compound, space group, method, remark, result
tetragonal Mg1 P2 Pt7 Sb2, "I4/mmm, No. 139", r2SCAN, -, bulk resistivity times mean free path along the axis where the product is largest 25.4 ×10⁻¹⁶ Ω m²
CaInSn2Te4, P2/m, r²SCAN+rVV10, -, shear modulus 20.7 GPa; elastic modulus (E) 53.9 GPa; Poisson ratio 0.30; density ρ 5.92 g/cm^3; bulk modulus 45.0 GPa; Ranganathan–Ostoja-Starzewski anisotropy index 1.7
tetragonal intermetallic Ti5CoZn4, "P4/mmm, No. 123", r2SCAN, -, Ti 3d PDOS at EF (states/eV/Ti atom) 0.66; Co 3d PDOS at EF (states/eV/Co atom) 0.28; Zn 3d PDOS at EF (states/eV/Zn atom) 0.009
SrAg4In6, P-6m2, r2SCAN, -, unscreened plasma frequency 4.71 eV; RMS Fermi velocity 7.28 ×10⁵ m/s; bulk resistivity × electron mean free path 18.2 ×10⁻¹⁶ Ω m²; minimum plasma energy ħω_p 4.37 eV; maximum plasma frequency 5.34 eV; best-axis ρλ 15.7 ×10⁻¹⁶ Ω m²
tetragonal intermetallic Zr2WIn, "P4/mmm, No. 123", r2SCAN, -, mean atoms-in-molecules (AIM) charge on Zr 1.20 e; mean atoms-in-molecules (AIM) charge on W -1.44 e; mean atoms-in-molecules (AIM) charge on In -0.95 e
triclinic C18H11O7PRe2, "P-1, No. 2", r²SCAN+rVV10, -, 5d orbital population per Re atom (occupied states) 5.9; band center ε_5d − E_VBM of occupied Re states -2.64 eV; 1s orbital population per H atom (occupied states) 0.7; band center ε_1s − E_VBM of occupied H states -5.92 eV; 2p orbital population per C atom (occupied states) 2.6; band center ε_2p − E_VBM of occupied C states -5.28 eV
orthorhombic intermetallic YMg2Ni, "Cmcm, No. 63", r2SCAN, -, mean atoms-in-molecules (AIM) charge on Y 1.36 e; mean atoms-in-molecules (AIM) charge on Mg 1.02 e; mean atoms-in-molecules (AIM) charge on Ni -3.32 e
monoclinic intermetallic La6RuPt3, "P21/c, No. 14", r2SCAN, -, electronic DOS at the Fermi energy 0.61 per eV per atom
orthorhombic intermetallic SrLaGa4, "Immm, No. 71", r2SCAN, -, mean atoms-in-molecules (AIM) charge on Sr 1.37 e; mean atoms-in-molecules (AIM) charge on La 1.50 e; mean atoms-in-molecules (AIM) charge on Ga -0.72 e
Ag3Sc3ZrSe8, R-3m, r²SCAN+SOC, -, spin splitting ΔEVB 0.00 meV; valence-band spin-splitting coefficient α 0.00 eV Å; magnitude of the conduction-band spin splitting 0.00 meV; conduction-band spin-splitting constant α 0.00 eV Å
tetragonal intermetallic ScMg2Hf, "P4mm, No. 99", r2SCAN, -, ε2^inter(3 eV) 12; ε2^inter(5 eV) 3.4
triclinic (NH4)2Nd2(CO3)(C2O4)3·2H2O, "P-1, No. 2", HSE06, 4f levels left out, theoretical electronic band gap 4.9 eV